Compound  Space group  Case  Functional  Remark  Result  measured
Sr2HfTiO6  Pmm2  +2.25% uniaxial strain along [100]  PBEsol  -  V/N 13 Å³ per atom  -
marcasite FeTe2  -  -  MS2  doubtful: it includes the strain energy of another functional's geometry  formation energy -0.4 eV atom⁻¹  formation enthalpy -17.3 kcal/mol (ε, 298 K)